Simulation summary

formula & case & functional & remark & result \\
\hline
a (001) superlattice of perovskite SrTiO3 and SrZrO3 & 3 and 1 cation planes in turn, stress-free, space group Pc, pseudocubic axes a ≤ b, single domain at 0 K and fixed strain & DFT-LDA & the same calculation in r2SCAN+rVV10 missed its lab check; the cell is polar, so this may be a frozen ferroelectric's response; its symmetry isn't settled; omits the quantum motion that keeps real SrTiO3 non-polar & lowest eigenvalue of ε(0) 95.9; intermediate principal static relative permittivity 201; lower bound on the highest principal static permittivity 260 \\
rocksalt MgO/ZnO (110) superlattice & 3 and 1 cation planes in turn, stress-free, space group Pmmm, pseudocubic axes a ≤ b, single domain at 0 K and fixed strain & DFT (PBEsol) & not checked against measurements; r2SCAN+rVV10 misses the rise in permittivity seen in real (Be,Mg)O films & lowest eigenvalue of ε(0) 12.3; intermediate principal static relative permittivity 12.7; highest principal value of the static permittivity tensor 13.7 \\
rutile-type TiO$_{2}$ with 1 Y and 1 Sb substituted on the Ti sublattice per 16-formula-unit cell & Cm symmetry, lowest in energy of the configurations tested, zero-stress cell, axes as in ideal rutile (a ≤ b), single domain at constant strain and 0 K & r2SCAN+rVV10 with PBEsol's Born charges and ε∞ & this method missed its lab check; the rutile cell can't hold a distortion that may lower it; a very soft mode makes the permittivity uncertain along one axis; functionals disagree on how polar it is; the cell is polar, so this may be a frozen ferroelectric's response; undoped rutile TiO2 comes out much too soft & lowest eigenvalue of ε(0) 185; intermediate principal static relative permittivity 270; highest principal value of the static permittivity tensor 710 \\
KTaO$_{3}$ perovskite & (111) film at 0% biaxial strain, space group Pm-3m, pseudocubic axes a ≤ b ≤ c, single domain at 0 K and fixed strain & DFT (PBEsol) & the same calculation in r2SCAN+rVV10 missed its lab check; the soft mode is very sensitive to the pseudopotentials & lowest eigenvalue of ε(0) 311; intermediate principal static relative permittivity 322; highest principal value of the static permittivity tensor 322 \\
rocksalt MgO/BeO (001) superlattice & 2 and 1 cation planes in turn, stress-free, space group Cm, pseudocubic axes a ≤ b, single domain at 0 K and fixed strain & r2SCAN+rVV10 with PBEsol's Born charges and ε∞ & not checked against measurements; the rock-salt cell is probably only metastable; functionals give different forms of the rock-salt cell; functionals disagree over twofold along one direction; functionals disagree on how polar it is; r2SCAN+rVV10 misses the rise in permittivity seen in real (Be,Mg)O films & lowest eigenvalue of ε(0) 7.49; intermediate principal static relative permittivity 7.73; highest principal value of the static permittivity tensor 9.91 \\
rutile TiO$_{2}$ with 1 Lu_Ti and 1 H_i per 16-f.u. cell & lowest-energy arrangement identified, unstressed, P1, a ≤ b in the ideal rutile setting, single-domain constant-strain response at 0 K & DFT (PBEsol) & the same calculation in r2SCAN+rVV10 missed its lab check; the rutile cell can't hold a distortion that may lower it; the cell is polar, so this may be a frozen ferroelectric's response; undoped rutile TiO2 comes out much too soft & lowest eigenvalue of ε(0) 157; intermediate principal static relative permittivity 208; highest principal value of the static permittivity tensor 331 \\
perovskite SrZrO3 with 2 Nb for Zr and 1 Sr vacancy in 8 formula units & lowest arrangement found, stress-free, space group P1, pseudocubic axes a ≤ b ≤ c, single domain at 0 K and fixed strain & r2SCAN+rVV10 with PBEsol's Born charges and ε∞ & this method missed its lab check; the cell is polar, so this may be a frozen ferroelectric's response & lowest eigenvalue of ε(0) 45.7; intermediate principal static relative permittivity 54.7; highest principal value of the static permittivity tensor 60.6 \\
(Zn, La) co-substituted perovskite BaZrO$_{3}$ (1 Zn on Zr sites and 2 La on Ba sites per 8 formula units) & most favorable arrangement found, cell and ions relaxed, space group P1, pseudo-cubic axes with a ≤ b ≤ c, monodomain fixed-strain response at 0 K & DFT (PBEsol) & the same calculation in r2SCAN+rVV10 missed its lab check; the cell is polar, so this may be a frozen ferroelectric's response & lowest eigenvalue of ε(0) 41.6; intermediate principal static relative permittivity 42.3; highest principal value of the static permittivity tensor 49.3 \\
perovskite superlattice with SrTiO$_{3}$ and SrHfO$_{3}$ layered parallel to the (001) plane & 3:1 layering, zero stress, Pc, pc axes labelled a ≤ b, monodomain at 0 K, strain held fixed & DFT-LDA & the same calculation in r2SCAN+rVV10 missed its lab check; functionals disagree on how polar it is; the cell is polar, so this may be a frozen ferroelectric's response; omits the quantum motion that keeps real SrTiO3 non-polar & lowest eigenvalue of ε(0) 86.1; intermediate principal static relative permittivity 214; highest principal value of the static permittivity tensor 234 \\
BaZrO$_{3}$ (perovskite, 8 f.u.) with 1 Ga-for-Zr and 1 Nb-for-Zr substitutions & minimum-energy arrangement found, unstressed, SG C2/m, axes of the pseudocubic cell labeled a ≤ b ≤ c, single domain, T = 0 K, fixed strain & DFT-LDA & the same calculation in r2SCAN+rVV10 missed its lab check & lowest eigenvalue of ε(0) 46.9; intermediate principal static relative permittivity 52.1; highest principal value of the static permittivity tensor 63.7 \\
SrTiO$_{3}$ perovskite (2 Na_Sr + 1 O vacancy per 8 f.u.) & most favorable arrangement found, cell and ions relaxed, space group Pm, pseudo-cubic axes with a ≤ b ≤ c, monodomain fixed-strain response at 0 K & DFT-LDA & the same calculation in r2SCAN+rVV10 missed its lab check; a very soft mode makes the permittivity uncertain along one axis; the cell is polar, so this may be a frozen ferroelectric's response; its symmetry isn't settled; omits the quantum motion that keeps real SrTiO3 non-polar & lowest eigenvalue of ε(0) 151; intermediate principal static relative permittivity 285; lower bound on the highest principal static permittivity 1800 \\
(Na, Nb) co-substituted perovskite SrTiO$_{3}$ (1 Na on Sr sites and 1 Nb on Ti sites per 8 formula units) & one quasi-random cell, stress-free, space group Cm, pseudocubic axes a ≤ b ≤ c, single domain at 0 K and fixed strain & DFT (PBEsol) & the same calculation in r2SCAN+rVV10 missed its lab check; a very soft mode makes the permittivity uncertain along one axis; the cell is polar, so this may be a frozen ferroelectric's response; omits the quantum motion that keeps real SrTiO3 non-polar & lowest eigenvalue of ε(0) 82.2; intermediate principal static relative permittivity 122; highest principal value of the static permittivity tensor 209 \\
Ruddlesden-Popper-type Sr$_{4}$Ti$_{3}$O$_{10}$ with 2 K and 2 Ta substituting for Sr and Ti, respectively, per 2 formula units & minimum-energy arrangement found, unstressed, SG C2, Ruddlesden-Popper parent axes a ≤ b, single domain, T = 0 K, fixed strain & DFT (PBEsol) & the same calculation in r2SCAN+rVV10 missed its lab check; the Ruddlesden-Popper cell can't hold tilts that may lower it; a very soft mode makes the permittivity uncertain along one axis; the cell is polar, so this may be a frozen ferroelectric's response & lowest eigenvalue of ε(0) 20.8; intermediate principal static relative permittivity 196; highest principal value of the static permittivity tensor 210 \\
perovskite superlattice with SrTiO$_{3}$ and LaScO$_{3}$ layered parallel to the (001) plane & 1:1 layering, zero stress, Pc, pc axes labelled a ≤ b, monodomain at 0 K, strain held fixed & DFT-LDA & the same calculation in r2SCAN+rVV10 missed its lab check; the cell is polar, so this may be a frozen ferroelectric's response; omits the quantum motion that keeps real SrTiO3 non-polar & lowest eigenvalue of ε(0) 34.2; intermediate principal static relative permittivity 58.7; highest principal value of the static permittivity tensor 62.9 \\
anatase polymorph of TiO$_{2}$ with 3 V and 1 Li incorporated substitutionally at Ti sites for every 16 formula units & stress-free P1 cell, most stable atomic arrangement found, axes from the ideal anatase lattice (a ≤ b), evaluated for a single domain at 0 K with strain clamped & r2SCAN+rVV10 with PBEsol's Born charges and ε∞ & this method missed its lab check; the cell is polar, so this may be a frozen ferroelectric's response & lowest eigenvalue of ε(0) 24.3; intermediate principal static relative permittivity 64.6; highest principal value of the static permittivity tensor 73.9 \\
16-formula-unit rock-salt MgO supercell with 1 Nb_Mg and 3 Li_Mg & lowest arrangement found, stress-free, space group Fmm2, pseudocubic axes a ≤ b ≤ c, single domain at 0 K and fixed strain & r2SCAN+rVV10 with PBEsol's Born charges and ε∞ & this method missed its lab check; r2SCAN+rVV10 misses the rise in permittivity seen in real (Be,Mg)O films & lowest eigenvalue of ε(0) 12.7; intermediate principal static relative permittivity 12.9; highest principal value of the static permittivity tensor 13.6 \\
SrHfO$_{3}$ (perovskite, 8 f.u.) with 1 Zn-for-Hf and 2 Ta-for-Hf substitutions & minimum-energy arrangement found, unstressed, SG P$\bar{1}$, axes of the pseudocubic cell labeled a ≤ b ≤ c, single domain, T = 0 K, fixed strain & r2SCAN+rVV10 with PBEsol's Born charges and ε∞ & this method missed its lab check & lowest eigenvalue of ε(0) 28.5; intermediate principal static relative permittivity 30.9; highest principal value of the static permittivity tensor 37.4 \\
BaTiO$_{3}$ (perovskite, 8 f.u.) with 1 In-for-Ti and 1 Nb-for-Ti substitutions & stress-free monoclinic cell (Cm), most stable ordering examined, a ≤ b ≤ c in pseudocubic notation, constant-strain values for one domain at 0 K & r2SCAN+rVV10 with PBEsol's Born charges and ε∞ & this method missed its lab check; the cell is polar, so this may be a frozen ferroelectric's response & lowest eigenvalue of ε(0) 25.6; intermediate principal static relative permittivity 56.6; highest principal value of the static permittivity tensor 71.9 \\